| Formula | Functional | Remark | Thermochemical threshold at 0 K [eV] |
|---|---|---|---|
| electron-impact ion-pair formation from gas-phase CH2FBr giving CH2F⁺ and Br⁻ | B2GP-PLYP-D3(BJ)//ωB97X-D3(BJ) | not checked against measurements | 8.62 |
| gas-phase dissociative ionization e⁻ + Ta(tBu)F4 → Ta(tBu)F3⁺ (rearranged) + F + 2 e⁻ | PBE0-D3(BJ)//ωB97X-D3(BJ) | not checked against measurements | 12.38 |